Crystal	Symmetry	System	measured	Method	Remark	Effective mass of electrons [m_0]
CaTiP₂O₈	C2/m	-	-	r2SCAN+rVV10	doubtful	2.55
Li₂AgF₃	P3̄m1	at 1.5 GPa	-	AM05	-	1.04
Be₃Hg₂Zn₃S₈	P3m1	-	-	DFT (PBEsol)	-	0.20
TlGaSSe	P3m1	-	-	r2SCAN+D3(BJ)	-	0.11
Al4GaP5	I-4	on the lattice of Al4GaAs5	-	vdW-DF3-opt1	doubtful	0.36
Hf₃SnS₇Se	P3m1	-	-	TASK	-	0.58
Li2SiSO6	R3	-	-	DFT-LDA	-	1.07
lanthanum lutetium oxide	P3m1	ε_biax = -0.8% in the (112̄0) plane	-	DFT (r2SCAN)	-	1.16
MoW3Se7Te	P3m1	-	-	HSE06+D3(BJ)	-	0.57
HgO	P3221	+1.5% biaxial strain in the (10-10) plane, other dimensions held	-	HSE06+D3	-	1.14
Sc₂CF₂	R3̄m	strained +0.75% in shear between [112̄0] and [0001]	-	GLLB-SC	doubtful: the result may have an error that comes from the set-up or the analysis	0.74
BaPbZr₂O₆	Amm2	-	-	PBEsol+U	doubtful	0.67
Bi₂Si₃O₉	P6₃/m	-	-	DFT (PBEsol)	-	0.83
CsKTeSe	P3m1	on the lattice of CsRbTeSe	-	MS1	-	0.37
C₆H₄N₂Se	P2₁/c	at 3 GPa	-	DFT-LDA	doubtful	2.46
Mg₂AsN₃	Cmc2₁	-	-	DFT (PBEsol)	-	0.27
C₆H₂B₂Cl₂O₄	P1̄	at 2 GPa	-	PBEsol+D3(BJ)	-	1.55
In₂CS	I4̄2d	uniaxial [110] strain of +1.5%	-	DFT (PBEsol)	-	0.07
InMnGaCl₆	P312	-	-	DFT (PBEsol)	-	0.95
ordered Sn₀.₆₂₅Ge₀.₃₇₅O	P4mm	ε_biax = +1.2% in the (001) plane	-	rev-vdW-DF2	-	0.28
Ho2CN2O2	P-3m1	-	-	hybrid DFT (HSE06)	-	0.67
hexagonal La2O3	P-3m1	+2% uniaxial strain along [11-20], other dimensions held	-	BLYP	doubtful	1.43
C₈H₄N₂S₂	P2₁/c	at 2 GPa	-	rVV10	doubtful	3.85
KLaTi₂O₆	Amm2	in the KLaZr₂O₆ lattice	-	DFT (PBEsol)	-	1.98
CsBiSSe	R3m	ε_biax = +1.6% in the (0001) plane	-	DFT-LDA	-	0.19
Zr3PtS8	P-3m1	-	-	rev-vdW-DF2	-	0.59
hexagonal delafossite YCuO₂	-	ε_biax = -2.4% in the (101̄0) plane	-	DFT (PBEsol)	-	0.68
ordered W₀.₅Mo₀.₅S₀.₂₅Se₁.₇₅	P3m1	ε_biax = +1% in the (0001) plane	-	GFN1-xTB (tight binding)	doubtful: it relaxed to a cell whose proportions differ from the given one's by over 8%	0.93
AgAlZrTe₄	I4̄	-	-	DFT (PBEsol)	-	0.53
B1 calcia	-	-	CaO (phase not stated): electron mass 0.68 m_e (700 to 800 K, polaron, Hall mobility)	HSE12	-	0.54
Cd₃STe₂	Imm2	-	-	EV93	-	0.13